Computed values

When a surface Si atom (bonded to H and 3 Si; 0.2 Å below the adsorbate-free surface's top heavy atom) beside reacted SiH2(NHtBu)2 (split into C8H21N2Si (on Si) and H (on Si)) on clean Si(100)-p(2×2) with buckled dimers (at a coverage of 0.42/nm²) is calculated with r2SCAN on r2SCAN+rVV10 geometries (remark: other products may be lower), the Bader charge of Si (ground state) is 0.62 e and the Bader charge of Si (with the core hole, counting its charge) is -0.62 e. We ran DFT-HSE06 on Al substituting for Zr paired with Cl substituting for O in monoclinic ZrO2 (charge +1, spin 1/2, on the O site with 3 Zr at a mean 2.09 Å, about C1 symmetry, nucleus: O with 3 Zr at 2.06 to 2.17 Å, 2.65 Å from the atom with the most spin) (remark: this charge is never the stable one) and found that its isotropic ¹⁷O hyperfine coupling a is -9.68 MHz, its axial ¹⁷O hyperfine coupling b (A∥ = a + 2b) is -11.1 MHz, its net spin on the atom (in its Voronoi cell) is 0.064 electrons, its net s spin on the atom (in its PAW sphere) is 0.002 electrons and its net p spin on the atom (in its PAW sphere) is 0.057 electrons. We ran DFT-r2SCAN on a freestanding 0.47 nm thick membrane with (110) surface orientation, made of TaN [No. 225] (number of atomic layers N = 3) (remark: not checked against measurements; magnetic here, unlike the bulk, perhaps spuriously) and found that its excess energy over the bulk crystal (0 K) is 0.600 eV/atom and its excess energy per nominal surface area (0 K) is 2.11 J/m². When the reaction C2H5* → H* + C2H4(g) (β-hydride elimination; the group's β H atom goes to the Si atom that bore the alkyl) at the two atoms of one dimer (Si-C2H5 and Si-H) on 3C-SiC(001)-2x1, H-covered except at the site (A = 1.52 nm² per surface cell) is calculated with r2SCAN+rVV10 (remark: not checked against measurements; a lower path may exist; other bonds change too), the activation barrier is 3.61 eV and the reverse barrier (from the adsorbed products) is 0.76 eV. When an intermediate of the gas-phase ligand exchange Ir(acac)(cod) + Al(CH3)3 → Ir(CH3)(cod) + Al(acac)(CH3)2 (singlet, with both the old and the new bonds; acac: acetylacetonate, cod: 1,5-cyclooctadiene) is calculated with r2SCAN-D4//ωB97X-D3(BJ) (remark: not checked against measurements), the enthalpy at 298 K relative to the separated reactants is -93.6 kJ/mol. When a C atom (in C4H10N; bonded to 3 H and C; one of 2 alike) of the adsorbed product of the step SiH2(NEt2)2 → SiH2(NEt2)* + NEt2* on bare wurtzite ZnO(10-10) (coverage 0.75 per nm²) is calculated with PBEsol ΔSCF on r2SCAN+rVV10 geometries (remark: its lab check passed, but had no case like this; the product may have lower forms), the core-level C 1s binding energy (from the vacuum level of the adsorbate-free surface, calibrated to one measured line) is 289.79 eV. We ran HISS on a Si dangling bond (backed by two Si and one Ge) near the interface of HfO2/SiO2 on Si0.5Ge0.5(001) strained to Si (0.5 Å into the Si0.5Ge0.5 from interface 1, the upper (001) face of Si0.5Ge0.5 against SiO2, total charge 0, reaction: Si-H → bare Si + H in a nearby bond) (remark: one path at one site in one model; the same calculation in HSE06 missed its lab check) and found that its forward barrier is 2.81 eV. We ran DFT-r2SCAN on Al3Ru2 [No. 139] (Os2Al3-type, (010)[100] shear, other stress components relaxed) (remark: past the first instability in r2SCAN) and found that its strain energy (at 24.5% shear strain) is 304.0 meV/atom, its strain energy (at 28% shear strain) is 384.9 meV/atom, its strain energy (at 31.5% shear strain) is 470.8 meV/atom, its strain energy (at 32.4% shear strain) is 495.1 meV/atom, its strain energy (at 33.2% shear strain) is 515.4 meV/atom and its strain energy (at 34.1% shear strain) is 538.3 meV/atom. When a C atom (bonded to 2 H and 2 C; one of 2 alike) of intact adsorbed Ru(EtCp)2 on bare Cu2O(111) (coverage 0.81 per nm²) is calculated with r2SCAN ΔSCF on r2SCAN+rVV10 geometries (remark: not checked against measurements; another termination may be more stable; the surface is metastable, as it has a lower form), the core-level C 1s binding-energy shift (relative to C bonded to 2 H and 2 C in gaseous Ru(EtCp)2) is -0.17 eV, the initial-state part of the C 1s shift (relative to C bonded to 2 H and 2 C in gaseous Ru(EtCp)2) is 1.18 eV and the final-state (screening) part of the C 1s shift (relative to C bonded to 2 H and 2 C in gaseous Ru(EtCp)2) is -1.35 eV. We ran G0W0@ωB97X-D3(BJ)//ωB97X-D3(BJ) on gaseous WF2Cl3 (name: trichlorodifluorotungsten) (remark: not checked against measurements) and found that its binding energy of occupied level 1 (counted from the highest, with levels of like energy grouped) is 9.2 eV, its binding energy of occupied level 2 (counted from the highest, with levels of like energy grouped) is 11.6 eV, its binding energy of occupied level 3 (counted from the highest, with levels of like energy grouped) is 12.0 eV, its binding energy of occupied level 4 (counted from the highest, with levels of like energy grouped) is 12.2 eV, its binding energy of occupied level 5 (counted from the highest, with levels of like energy grouped) is 12.4 eV and its binding energy of occupied level 6 (counted from the highest, with levels of like energy grouped) is 12.6 eV. We ran DFT-HSE06 on a regular Si atom (as a self-trapping site) near the interface of HfO2/SiO2 on Si(110) (d = 1.6 Å into a-SiO2 from the second SiO2–HfO2 interface (#3), 4 O nearest neighbours) (remark: one site in one model) and found that its net spin moment (charge state 0) is 0.00 μB. We ran DFT-r2SCAN on iron diffusion in the Cu lattice (remark: this method missed its lab check) and found that its migration barrier of the pair of substitutional Fe and a vacancy on Cu sites is 0.79 eV. We ran harmonic transition-state theory on rev-vdW-DF2 on SiBr2* → SiBr* + Br* on Si-terminated NbSi2(10-12) with 15.6 Si/nm² preadsorbed (in-plane cell area 1.53 nm²) (remark: this method missed its lab check on clean surfaces' barriers; the layer has a lower arrangement that the search missed; the surface itself rearranges; the layer is metastable) and found that its log10 of the reaction probability per collision from the gas (300 °C) is 0.0. When an O atom (bonded to 3 Ga; 3.32 Å from the defect) at interstitial H (charge -1; as H on metal; nearest metals Ga at 1.6 Å, In at 2.3 Å, Ga at 3.0 Å, In at 3.1 Å and Ga at 3.2 Å) in amorphous In-Ga oxide (In:Ga = 1:5) is calculated with DFT-r2SCAN (remark: not checked against measurements; a learned potential made the glass; usually not the lowest form at this charge; without the cell's charged background, about 0.2 eV higher per unit of positive charge; with the core hole its sign may differ), the initial-state O 1s binding-energy shift (relative to its element's mean in the defect-free film) is 0.01 eV and the initial-state O 1s binding-energy shift (relative to the same atom without the defect) is 0.01 eV. When the gas-phase reaction GaH2Me → GaHMe + H is calculated with a collision-limit estimate on PBE0-D3(BJ) (remark: not checked against measurements), the log10 of an upper bound on the high-pressure rate constant in s⁻¹ (200 °C) is -18.9, the log10 of an upper bound on the high-pressure rate constant in s⁻¹ (300 °C) is -12.7 and the log10 of an upper bound on the high-pressure rate constant in s⁻¹ (400 °C) is -8.3. When an O atom (bonded to C and Hf; O-C 1.43 Å, O-Hf 1.97 Å; one of 2 alike) of intact adsorbed Hf(OtBu)4 on amorphous Al2O3 surface at a coverage of 7.2 OH per nm² (at a coverage of 0.45/nm²) is calculated with r2SCAN+rVV10 (remark: one small patch, and a learned potential made the glass; the surface is metastable, as it has a lower form; partly dissociated, with a bond stretched by over 18%; a bond of the surface opens), the height above the adsorbate-free surface's top heavy atom is 0.6 Å. When an O atom (neighbours Ga at 1.80 Å (which has 4 O), Ga at 1.94 Å (5 O), Ga at 1.97 Å (3 O); 2.9 Å from the defect) at an O vacancy with one H 3.0 Å away (charge 0; as H on metal; the missing O was bonded to 2 Ga and 2 Zn; the metals nearest to the vacant site are Ga at 1.9 Å, Zn at 2.1 Å, Ga at 2.1 Å, Zn at 3.2 Å and Ga at 3.2 Å) in amorphous Ga-Zn oxide (Ga:Zn = 2:1) is calculated with LAK on r2SCAN geometries (remark: not checked against measurements; a learned potential made the glass; this form is never the stable one in HSE06), the isotropic ¹⁷O hyperfine coupling is -35.1 MHz, the principal ¹⁷O hyperfine value (smallest in size) is -25.5 MHz, the principal ¹⁷O hyperfine value (middle in size) is -25.6 MHz and the principal ¹⁷O hyperfine value (largest in size) is -54.1 MHz. We ran DFT-HSE06 on Ga substituting for Si paired with S substituting for O in alpha-quartz SiO2 [No. 154] (charge 0, spin 1/2, about C1 symmetry, nucleus: O with 1 Si at 1.59 Å and 1 Ga at 1.79 Å, 2.89 Å from the atom with the most spin) and found that its net p spin on the atom (in its PAW sphere) is 0.039 electrons. When MoCl5 on C-type (bixbyite) In2O3(111) after fluorination to 3.4 bridging F per square nanometre (coverage 0.56 per nm², reacted: split into MoOCl4 (with O from the surface, on F and In) and Cl (on In), 1 Mo-Cl bond opened) is calculated with rev-vdW-DF2//r2SCAN+rVV10 (remark: not checked against measurements; other products may be lower), the reactive adsorption energy from the gas (negative if exothermic) is -2.93 eV. We ran PBEsol on HSE06 geometries on vanadium (V, which isn't a vacancy) on Ti's site in tetragonal SrTiO3 [I4/mcm] (charge -1, spin 1, about C1 symmetry, nucleus: O with 1 Ti at 1.84 Å, 1 V at 2.03 Å and 2 Sr at 2.67 to 2.69 Å, 2.03 Å from the atom with the most spin) (remark: some of the distortion may be the host's own) and found that its isotropic ¹⁷O hyperfine coupling a is 3.96 MHz, its axial ¹⁷O hyperfine coupling b (A∥ = a + 2b) is 0.33 MHz, its quadrupole coupling eQVzz/h of ¹⁷O is -0.91 MHz and its net spin on the atom (in its Voronoi cell) is 0.019 electrons. We ran rev-vdW-DF2 on the band of the bend of OH bonded to two Hf (the 2nd highest in wavenumber of 4 such; one mode per cell) at the reacting site after the step O-H* + HfCl4 → O-HfCl3* + HCl on hydroxylated (001)-oriented monoclinic HfO2 surface with 7.6 × 10¹⁴ bridging OH/cm² (in-plane cell area of 1.1 nm²) (remark: such values missed their lab check in r2SCAN+rVV10; the product may have lower forms) and found that its harmonic wavenumber is 1042 cm-1. When a Zn atom (neighbours O at 1.96, 2.01 and 2.05 Å; H at 1.70 Å; nearest metal Zn at 2.90 Å; 1.7 Å from the defect) at an O vacancy holding two H (charge 0; as two H on metals; the missing O was bonded to 4 Zn; nearest metals Zn at 1.6 Å, Zn at 1.8 Å, Zn at 2.3 Å, Zn at 2.6 Å and Zn at 3.4 Å) in amorphous Ga-Zn oxide (Ga:Zn = 1:2) is calculated with r2SCAN ΔSCF (remark: not checked against measurements; a learned potential made the glass), the core-level Zn 2p binding-energy shift (relative to its element's mean in the defect-free film) is 0.38 eV. When an O atom (bonded to 1 In and 3 Zn at 1.95 to 2.14 Å) in a-In-Zn-O (cation ratio In:Zn = 1:1) (no defects, quench #7) is calculated with DFT-r2SCAN (remark: such values missed their lab check; a learned potential made the glass), the quadrupole coupling C_Q of ¹⁷O is -2.99 MHz and the field-gradient asymmetry η is 0.38. When cubic ZnS (F-43m) with Al on 6.25% of the Zn sites (1.6×10²¹ cm⁻³) (periodic array of neutral dopants, at the undoped r2SCAN lattice, no spin-orbit coupling) is calculated with HSE06 on r2SCAN geometries (remark: this method missed its lab check), the rise of the absorption edge (undoped host with as many electrons in rigid bands) is 1.367 eV, the optical effective mass (undoped host with as many electrons in rigid bands) is 0.489 m_e and the unscreened plasma energy (undoped host with as many electrons in rigid bands) is 2.12 eV.